Simulation summary

According to HSE06 ΔSCF, a Si atom (bonded to 4 N at 1.69 to 1.81 Å; 1.7 Å from the defect's centre; 3.0 Å into the amorphous Si3N4 from the interface at the N face (000-1) of Al0.25Ga0.75N) at an N vacancy (charge +3; 4.0 Å into the amorphous Si3N4 from the interface at the N face (000-1) of Al0.25Ga0.75N) in a stack of Si3N4 on the polar faces of Al0.25Ga0.75N (remark: atoms' shifts narrowly missed their lab check; one small model of the interface; the frozen core made Si's shifts 12% too large in test molecules) has a core-level Si 2p binding-energy shift (relative to the same atom without the defect) of 2.14 eV.

According to PBEsol ΔSCF on HSE06 geometries, a Si atom (bonded to 3 O at 1.62 to 1.65 Å and 1 Si at 2.36 Å; 1.2 Å from the defect's centre; 5.0 Å into the amorphous SiO2 from the interface at the N face (000-1) of GaN) at an O vacancy (charge 0; 4.1 Å into the amorphous SiO2 from the interface at the N face (000-1) of GaN) in a stack of SiO₂/GaN (polar faces) (remark: atoms' shifts narrowly missed their lab check; one small model of the interface; the frozen core made Si's shifts 12% too large in test molecules) has a core-level Si 2p binding-energy shift (relative to the mean line inside the amorphous SiO2 without the defect) of -0.83 eV, an initial-state part of the Si 2p shift (relative to the mean line inside the amorphous SiO2 without the defect) of -0.40 eV and a final-state (screening) part of the Si 2p shift (relative to the mean line inside the amorphous SiO2 without the defect) of -0.43 eV.

According to HSE06 ΔSCF on r2SCAN geometries, a beryllium–nitrogen defect pair (Be_Si–N_C) in 4H-SiC (4H polytype, charge -1, on the Si site with 4 C at 1.89 to 1.90 Å and the C site with 4 Si at 1.88 to 1.90 Å, atom: Si with 1 N at 1.82 Å and 3 C at 1.88 to 1.89 Å, 1.8 Å from the defect) (remark: such values missed their lab check; the frozen core may make Si's shifts 10 to 20% too large) has a core-level Si 2p binding-energy shift (relative to the same site in the perfect crystal) of 0.21 eV and a core-level Si 2p binding-energy shift (relative to the mean over Si's sites in the perfect crystal) of 0.19 eV.

At the r2SCAN ΔSCF on HSE06 geometries level, a Si atom (bonded to 1 O at 1.62 Å, 1 N at 1.75 Å and 2 Si at 2.30 to 2.39 Å; 1.8 Å from the defect's centre; 0.8 Å into the Si0.75Ge0.25 from the interface) at an N dangling bond (backed by two Si) (charge 0; spin moment 1 μB; 0.2 Å into the Si0.75Ge0.25 from the interface) in a stack of nitrided SiO₂ on Si₀.₇₅Ge₀.₂₅(110) biaxially strained to Si (remark: atoms' shifts narrowly missed their lab check; one small model of the interface; the mean of any spin-split line; the defect has rebonded away from its first site; the frozen core made Si's shifts 12% too large in test molecules) shows a core-level Si 2p binding-energy shift (relative to the same atom without the defect) of 0.79 eV.

According to PBEsol ΔSCF on HSE06 geometries, a Si atom (bonded to 3 O at 1.61 to 1.67 Å and 1 Si at 2.38 Å; 1.4 Å from the defect's centre; 0.9 Å into the amorphous SiO2 from the interface) at an O vacancy (charge 0; 1.9 Å into the amorphous SiO2 from the interface) in a stack of m-phase HfO₂(001) on an amorphous SiO₂ layer (remark: atoms' shifts narrowly missed their lab check; one small model of the interface; the frozen core made Si's shifts 12% too large in test molecules) has a core-level Si 2p binding-energy shift (relative to the mean line inside the amorphous SiO2 without the defect) of -1.34 eV, an initial-state part of the Si 2p shift (relative to the mean line inside the amorphous SiO2 without the defect) of -0.51 eV and a final-state (screening) part of the Si 2p shift (relative to the mean line inside the amorphous SiO2 without the defect) of -0.83 eV.

At the r2SCAN ΔSCF on HSE06 geometries level, a Si atom (bonded to 4 Si at 2.35 to 2.37 Å; 2.9 Å from the defect's centre; 7.6 Å into the Si0.75Ge0.25 from the interface) at interstitial H (charge -1; 7.7 Å into the Si0.75Ge0.25 from the interface) in a stack of Si pseudomorphically strained on Si₀.₇₅Ge₀.₂₅(001) (remark: atoms' shifts narrowly missed their lab check; one small model of the interface; the frozen core made Si's shifts 12% too large in test molecules) shows a core-level Si 2p binding-energy shift (relative to the same atom without the defect) of -0.28 eV.

At the r2SCAN ΔSCF on HSE06 geometries level, a Si atom (bonded to 1 H at 1.47 Å, 2 O at 1.63 to 1.64 Å and 1 N at 1.72 Å; bonded to the added H; 1.8 Å into the amorphous SiO2 from the interface at the Si face (0001) of 4H-SiC) at an O vacancy with added H (charge -1; 1.6 Å into the amorphous SiO2 from the interface at the Si face (0001) of 4H-SiC) in a stack of nitrided SiO2 on the polar faces of 4H-SiC (remark: atoms' shifts narrowly missed their lab check; one small model of the interface; a lower structure may be missing; the frozen core made Si's shifts 12% too large in test molecules) shows a core-level Si 2p binding-energy shift (relative to the same atom without the defect) of -1.10 eV.

At the PBEsol ΔSCF on r2SCAN geometries level, a silicon–strontium defect pair (Si_Zr–Sr_Zr) in m-ZrO₂ (charge -2, atom: Si with 4 O at 1.61 to 1.69 Å, part of the defect) (remark: such values missed their lab check; the frozen core may make Si's shifts 10 to 20% too large) shows a core-level Si 2p binding-energy shift (relative to Si on Zr's site at charge 0) of -0.64 eV.

According to HSE06 ΔSCF, a Si atom (bonded to 4 O at 1.60 to 1.80 Å; 3.3 Å from the defect's centre; 1.6 Å into the amorphous SiO2 from the interface) at an O vacancy with added H (charge +3; 0.3 Å into the amorphous InGaZnO4 from the interface) in a stack of a-SiO₂/a-InGaZnO₄ stack (model 2) (remark: atoms' shifts narrowly missed their lab check; one small model of the interface; includes a wider rearrangement of the stack; atoms move off their sites; the passivant doesn't stay bonded at the defect; the frozen core made Si's shifts 12% too large in test molecules) has a core-level Si 2p binding-energy shift (relative to the mean line inside the amorphous SiO2 without the defect) of 1.10 eV.

At the PBEsol ΔSCF on HSE06 geometries level, a Si atom (bonded to 1 C at 1.86 Å and 3 Si at 2.33 to 2.40 Å; bonded to the added C; 0.7 Å into the Si from the interface) at a Si dangling bond (backed by three Si, a model of the Pb1 centre) with added CH3 (charge 0; 0.5 Å into the amorphous SiO2 from the interface) in a stack of SiO₂ on (001) silicon (remark: atoms' shifts narrowly missed their lab check; one small model of the interface; the frozen core made Si's shifts 12% too large in test molecules) shows a core-level Si 2p binding-energy shift (relative to the same atom without the defect) of -0.12 eV, an initial-state part of the Si 2p shift (relative to the same atom without the defect) of -0.12 eV and a final-state (screening) part of the Si 2p shift (relative to the same atom without the defect) of 0.00 eV.

At the PBEsol ΔSCF on HSE06 geometries level, a Si atom (bonded to 4 N at 1.70 to 1.87 Å; 3.1 Å from the defect's centre; 2.3 Å into the amorphous Si3N4 from the interface at the Ga face (0001) of GaN) at an N dangling bond (backed by two Si) (charge +1; 3.6 Å into the amorphous Si3N4 from the interface at the Ga face (0001) of GaN) in a stack of Si₃N₄/GaN (polar faces) (remark: atoms' shifts narrowly missed their lab check; one small model of the interface; the frozen core made Si's shifts 12% too large in test molecules) shows a core-level Si 2p binding-energy shift (relative to the same atom without the defect) of 0.35 eV, an initial-state part of the Si 2p shift (relative to the same atom without the defect) of 0.37 eV and a final-state (screening) part of the Si 2p shift (relative to the same atom without the defect) of -0.02 eV.

At the HSE06 ΔSCF on r2SCAN geometries level, Y on Zr's site next to a vacancy of O in ZrSiO4 (I41/amd) (charge -1, atom: Si with 3 O at 1.67 to 1.69 Å, 1.4 Å from the defect) (remark: such values missed their lab check; the frozen core may make Si's shifts 10 to 20% too large) shows a core-level Si 2p binding-energy shift (relative to the perfect crystal) of -1.48 eV.

According to PBEsol ΔSCF on HSE06 geometries, a Si atom (bonded to 1 O at 1.67 Å and 3 N at 1.69 to 1.71 Å; 1.6 Å from the defect's centre; 1.4 Å into the amorphous Si2N2O from the interface) at an N vacancy (charge +1; 0.7 Å into the amorphous Si2N2O from the interface) in a stack of Si₂N₂O on (001) silicon (remark: atoms' shifts narrowly missed their lab check; one small model of the interface; atoms move off their sites; the frozen core made Si's shifts 12% too large in test molecules; includes this model's interface dipole) has a core-level Si 2p binding-energy shift (relative to the mean line inside the Si without the defect) of 2.42 eV, an initial-state part of the Si 2p shift (relative to the mean line inside the Si without the defect) of 1.08 eV and a final-state (screening) part of the Si 2p shift (relative to the mean line inside the Si without the defect) of 1.34 eV.

At the HSE06 ΔSCF on r2SCAN geometries level, a sulfur–silicon defect pair (S_O–Si_Hf) in monoclinic HfO₂ (#14) (charge 0, on the O site with 4 Hf at 2.14 to 2.25 Å, atom: Si with 4 O at 1.67 to 1.84 Å and 1 S at 2.20 Å, part of the defect) (remark: such values missed their lab check; the frozen core may make Si's shifts 10 to 20% too large) shows a core-level Si 2p binding-energy shift (relative to Si on Hf's site at charge 0) of -0.29 eV.